DFT results

Crystal	Space group	System	Method	Remark	Result
*CCO → *C2 + *O on Ru(0001) predosed with oxygen to 13.8 atoms nm⁻²	-	cell cross-section 1.02 nm^2	r2SCAN+rVV10//rev-vdW-DF2	the same calculation in rev-vdW-DF2 missed its lab check on clean surfaces' barriers	forward activation barrier from the adsorbed reactant 4.52 eV; reverse activation barrier from the separately adsorbed products 0.98 eV; ΔETS relative to the clean surface (gas-phase reference for both) 4.23 eV
(101) face of alpha-cristobalite SiO₂ carrying 4.9 hydroxyls per square nanometre as single silanols	-	N atom (in C6H20HfN3O3Zr; bonded to 2 C and Zr; one of 3 alike) of the adsorbed product of the step Hf-O-H* + Zr(NMe2)4 → Hf-O-Zr(NMe2)3* + HNMe2 (earlier: HfCl4 binds at O-H and loses Cl as HCl, then H2O replaces the grafted group's Cl with OH, releasing HCl (three times)), surface coverage 0.61 nm⁻²	HSE06 ΔSCF on r2SCAN+rVV10 geometries	its lab check passed, but had no case like this; the product may have lower forms	N 1s core-level binding energy (CLBE, from the surface's pre-adsorption vacuum level, aligned to one measured peak) 403.00 eV
removal of one neutral SiH₃ fragment from the free Al(SiH₃)₂⁻ ion to leave Al(SiH₃)⁻	-	-	ωB97M-V//ωB97X-D3(BJ)	not checked against measurements	dissociation energy at 0 K 2.90 eV
p(2×2)-O/Ir(111) (0.25 ML, fcc hollow)	-	C atom (bonded to 3 H and N; C-N 1.38 Å) of intact adsorbed SiMe3(NMe2), surface coverage 0.98 nm⁻²	r2SCAN+rVV10	at best metastable, as a reacted form is lower	minimum bond distance r_min(C–H) 1.09 Å; longest C–H bond length 1.24 Å; z − z(top heavy atom of the adsorbate-free surface) 1.8 Å
silver	Fm-3m	substitutional Cl atom (Cl(Ag))	PBEsol + defect scattering theory	-	residual resistivity per atomic percent in the dilute limit 7.99 μΩ cm per at.%
N vacancy near the interface, SiO₂ on Si₃N₄	-	site in the amorphous Si₃N₄ film, 4.6 Å off interface 1, CN = 3 (Si)	r²SCAN	one site in one model; shallow levels aren't counted	stable defect charge at EF − EV = 0, with EV that of a-Si₃N₄ 1 e; charge state of lowest formation energy at the conduction band minimum of amorphous Si₃N₄ -2 e
a free-standing (001) film of 6 cation layers cut from tetragonal (P42/nmc) HfO2	-	indexed on a 3.6 × 3.6 × 5.2 Å cell, with 3 H2O taken up on each face per 25 Å² cell	LDA on r2SCAN+rVV10 geometries	not checked against measurements; the film left that phase as it relaxed, and what it became depends on the search	slab energy in excess of the bulk crystal and free H₂O at 0 K, divided by the total area of both surfaces -1.332 J/m²; energy with respect to the bulk monoclinic (P21/c) phase and isolated H₂O at 0 K -237.7 meV per cation
Si(100)-p(2×2) (clean, buckled dimers)	-	F atom (bonded to Si of the surface; one of 3 alike) of reacted SF4 (split into FS (on Si) and 3 × F (on Si)), surface coverage 0.85 nm⁻²	r2SCAN+rVV10	other products may be lower	bond length between adsorbate F and surface Si 1.61 Å; z − z(top heavy atom of the adsorbate-free surface) 1.2 Å
bare Mo(110)	-	one impact of a neutral 25 eV H atom, incident along the normal, aimed at a point 0.1 Å from the highest Mo atom, on a line that passes 0.10 Å from Mo at the top and 1.47 Å from Mo 2.1 Å below the top, slab at 0 K	r2SCAN molecular dynamics	one trajectory, not a mean; leaves out the loss to the electrons, which may be larger	maximum depth reached by the incident H (zero at the highest slab atom, positive into the slab) -0.77 Å; closest-approach distance r_min of the projectile to any molybdenum atom 0.79 Å; max. recoil KE of any Mo slab atom 1.02 eV
fluorinated α-Al₂O₃(0001) with 15.3 F/nm²	-	ligand transfer F* + BCl3 → Cl* + BFCl2, which hands Cl to a top Al atom (originally bonded to 3 O and 3 F; already with 1 Cl in place of as many F), 1.37 nm^2 surface supercell	rev-vdW-DF2//r2SCAN+rVV10	r2SCAN+rVV10 missed its lab check on barriers; a surface atom is also pulled from its site; the product has a lower form	largest cumulative energy rise from any state to a later one on the reaction and desorption pathway 2.05 eV
Ir cluster of 5 atoms on β-Si₃N₄(10-10) carrying 4.5 NH₂/nm² and 4.5 NH/nm²	-	most stable horizontal arrangement	r2SCAN+rVV10	may include a change of the surface itself; the flat form isn't level	shortest Ir-Ir internuclear distance in the cluster 2.29 Å; minimum distance to surface N atoms 2.19 Å; total Bader charge of the cluster -0.41 e; total Hirshfeld spin moment of the cluster 4.7 Bohr magnetons; adhesion energy relative to the free cluster frozen in its supported geometry (positive = bound) 6.26 eV
atomic F adsorbed on fluorinated anatase TiO2(101), with 5.2 terminal F and 5.2 bridging F per nm²	-	coverage 0.86 per nm²	r2SCAN+rVV10	-	shortest F(adsorbate)-Ti(surface) bond length 2.02 Å
tetragonal (P42/nmc) HfO2 with Y on 12.5% of the cation sites and compensating vacancies on 3.12% of the O sites	-	clamped to the polar phase's (111) plane at 0% biaxial strain, in its own lowest orientation, one quasi-random Hf28Y4O62 cell	GGA-PBEsol	not checked against measurements; the tetragonal cell is distorted, and is tetragonal only on average	shortest pseudocubic lattice parameter 5.110 Å; bpc (apc ≤ bpc ≤ cpc) 5.115 Å; largest pseudocubic lattice parameter 5.117 Å
clean (111) surface of platinum	-	reaction MoO2Cl2 → MoO2Cl* + Cl*, 10 Pa gas pressure, 1.07 nm² cell	transition-state theory on rev-vdW-DF2//r2SCAN+rVV10	this method missed its lab check on sticking probabilities; a higher saddle may lie on the way; a lower path may exist; its electronic state is in doubt	log kb (base 10, backward reaction, s⁻¹) at 250 °C 10.4
hafnon (hafnium silicate)	-	H–H defect pair (Hᵢ–Hᵢ), ground-state structure at each charge state q	DD-r2SCAN	not checked against measurements	lowest principal elastic dipole moment at charge 0 (positive sign: defect expands the lattice) 1.1 eV; second-largest principal component of the elastic dipole tensor for charge state 0 (positive if the defect expands the lattice) 3.6 eV; elastic dipole tensor, max. principal value (q = 0, > 0 for expansion) 9.2 eV
Sn on Ta's site in amorphous Cu50Ta50	-	mean over sites	PBEsol on r2SCAN geometries	the same calculation in r2SCAN missed its lab check; a learned potential made the glass; only 2 sites gave a value; sites were chosen for an easy hop of the host's atom	activation energy offset from tantalum self-diffusion by vacancy hopping (migration energy difference minus vacancy binding energy) -0.55 eV
low-density a-InGaZnO₄ (ρ = 5.24 g/cm³)	-	O atom (neighbours Ga at 1.88 Å (which has 4 O), Zn at 1.92 Å (4 O), Ga at 1.94 Å (4 O), Ga at 2.34 Å (5 O); 2.44 Å from the defect) at an O vacancy holding two H (charge +1; as two H on metals; the missing O was bonded to 2 In and 2 Zn; nearest metals In at 2.0 Å, In at 2.2 Å, Zn at 2.2 Å, Zn at 2.3 Å and Ga at 3.4 Å)	r²SCAN	a learned potential made the glass; this form is never the stable one in HSE06	spin-up minus spin-down s-electron count in the atomic PAW sphere 0.003 electrons; on-site p spin magnetisation within the PAW radius 0.081 electrons
a-WO₃ (4.1 OH/nm², model of W native oxide) vs. a-SiO₂ (4.1 OH/nm²)	-	initial uptake of bis(cyclopentadienyl)dimethylhafnium with no inhibitor, precursor gas at 10 Pa	transition-state theory on HSE06-D3(BJ)//r2SCAN+rVV10 (no better than guessing on published processes)	r2SCAN+rVV10 missed its lab check on sticking probabilities; first steps on ideal surfaces, not a film's selectivity; one patch of a glass that a learned potential made; the slab has a lower form; this approach missed its lab check on selectivity	log10 of the uptake rate on oxidised W over that on SiO₂ at 150 °C 0.0; log10 of the uptake rate on oxidised W over that on SiO₂ at 250 °C 0.0; log10 of the uptake rate on oxidised W over that on SiO₂ at 350 °C 0.1
the gas-phase reaction TaH(OEt)4 → Ta(OEt)3 + EtOH	-	-	transition-state theory on ωB97M-V//PBE0-D3(BJ)	not checked against measurements; the saddle lies below the separated products	log10 of the high-pressure-limit rate constant in s⁻¹ at 200 °C -12.6; log10 of the high-pressure-limit rate constant in s⁻¹ at 300 °C -8.0; log10 of the high-pressure-limit rate constant in s⁻¹ at 400 °C -4.8
nickel monoaluminide	Pm-3m	H interstitial (Hᵢ)	RPBE	not checked against measurements	formation energy relative to the most stable H site in the extreme Ni-rich limit, where a native defect has zero formation energy 0.00 eV; formation energy relative to the most stable H site in the extreme Al-rich limit, where a native defect has zero formation energy 0.33 eV; ΔEf relative to the most stable H site (midpoint chemical potentials) 0.00 eV
gaseous IrF	-	-	ωB97M-V//PBE0-D3(BJ)	spin-orbit coupling is treated only roughly	ground-state 2S+1 3
ZrNbP	Pnma	r2SCAN-relaxed structure, b < a < c	GGA-PBEsol	-	resistivity–mean free path product for transport along a, constant-λ approximation 16.7 ×10⁻¹⁶ Ω m²; b-axis ρ₀λ figure of merit in the constant-mean-free-path approximation 21.0 ×10⁻¹⁶ Ω m²; (ρ₀λ)_c, constant mean free path 17.4 ×10⁻¹⁶ Ω m²; product of bulk resistivity and electron mean free path ρ0λ (constant λ, conductivity averaged over directions) 18.2 ×10⁻¹⁶ Ω m²
the gas-phase dissociation NbF2Cl2⁺ → NbF2Cl⁺ + Cl	-	-	ωB97M-V//ωB97X-D3(BJ)	not checked against measurements	dissociation energy at 0 K 4.29 eV
In-Ga-Zn oxide (amorphous, 1:2:1 metal atomic ratio)	-	O atom (bonded to 2 In and 2 Zn at 1.94 to 2.15 Å), non-defective cell, melt-quench realization 1	r²SCAN	such values missed their lab check; a learned potential made the glass; the sign means little, as η is near 1	¹⁷O quadrupole coupling constant (C_Q) 1.39 MHz; electric field gradient asymmetry parameter 0.98
HF-aided reaction of liquid water with SiH(SiH₃)₂-Br (a cluster model of silicon after a halogen etch) that breaks the Si-Br bond	-	associative attack at 1 molar etchant, with 3 more water molecules included explicitly	B3LYP-D4/C-PCM	this method missed its lab check; rough, as its top isn't a saddle	Gibbs free energy at 25 °C of the upper point relative to the lower point (points taken from the ωB97M-V barrier) 36.7 kJ/mol
amorphous In-Ga-Zn oxide (In:Ga:Zn = 5:1:6)	-	In atom (bonded to 6 O; 3.91 Å from the defect) at interstitial H (charge +1; as a hydroxyl; nearest metals Zn at 2.6 Å, Zn at 2.6 Å, In at 2.6 Å, Zn at 2.8 Å and Zn at 2.8 Å)	r²SCAN	not checked against measurements; a learned potential made the glass; includes a lasting rearrangement of the glass; without the cell's charged background, about 0.2 eV higher per unit of positive charge; with the core hole its sign may differ	initial-state In 1s binding energy relative to the average for indium in the defect-free film 0.20 eV; initial-state In 1s core-level binding energy shift relative to the same atom in the defect-free structure -0.03 eV
amorphous In-Zn mixed oxide with a molar In-to-Zn ratio of 2:1	-	In atom (neighbours O at 2.13, 2.16, 2.18, 2.27, 2.28 and 2.31 Å; nearest metal Zn at 3.08 Å; 5.89 Å from the defect) at an O vacancy (charge +1; the missing O was bonded to 2 In and 1 Zn; nearest metals Zn at 2.0 Å, In at 2.0 Å, In at 2.0 Å, In at 3.6 Å and Zn at 3.6 Å)	HSE06 on r2SCAN geometries	not checked against measurements; a learned potential made the glass; the structure isn't a minimum in HSE06; it may ionize in a larger cell; this method's Ga and In couplings were 30 to 70% too small in two measured radicals; the isotropic part lacks core polarization; this form is never the stable one in HSE06	isotropic hyperfine parameter a for In-115 49.7 MHz; ¹¹⁵In hyperfine coupling tensor principal component (smallest in magnitude) 47.8 MHz; middle eigenvalue of the In-115 hyperfine matrix (ordered by magnitude) 48.0 MHz; ¹¹⁵In A-tensor principal value (largest by absolute value) 53.3 MHz
an isolated pair of neutral Cl and Pd atoms	-	lowest electronic state found, the interaction energy over the bare nuclei's repulsion	scalar-relativistic r2SCAN	not checked against measurements	Coulomb screening function at an internuclear distance of 0.25 Å 0.185; Coulomb screening function at an internuclear distance of 0.3 Å 0.148; Coulomb screening function at an internuclear distance of 0.35 Å 0.119; Coulomb screening function at an internuclear distance of 0.4 Å 0.0949; Coulomb screening function at an internuclear distance of 0.45 Å 0.0765; Coulomb screening function at an internuclear distance of 0.5 Å 0.0626
gaseous Mo(Me-amd)⁺	-	quintet, cation of: (N,N'-dimethylacetamidinato)molybdenum	ωB97X-D3(BJ)	-	zero-point vibrational energy 3.592 eV
Ge(100)-(2×1), with one H on each dimer atom	-	etch step (*Ge)GeF3 + HF(g) → *GeH + GeF4(g) (HF breaking the last Ge-Ge back bond; once the site has reacted with 2 HF), 1.28 nm² cell	HSE06-D3(BJ)//r2SCAN+rVV10 with a ωB97M-V cluster correction	not checked against measurements; may include the relief of strain in an etched pit	E(separated products) − E(separated reactants) 0.44 eV; energy of reaction from infinitely separated reactants to surface-bound products prior to desorption 0.59 eV; desorption energy E_des of the volatile product -0.14 eV
Ni_4 adsorbed on pristine β-Mo₂N(001)	-	adsorption only, no surface reaction	RPBE	the same calculation in r2SCAN+rVV10 missed its lab check	energy of the heaped or upright form less the flat-lying form 1.15 eV
gas-phase dissociative ionization e⁻ + SnMe3I → SnMe2I⁺ + CH3 + 2 e⁻	-	-	PBE0-D3(BJ)//ωB97X-D3(BJ)	not checked against measurements	0 K thermochemical threshold energy 9.58 eV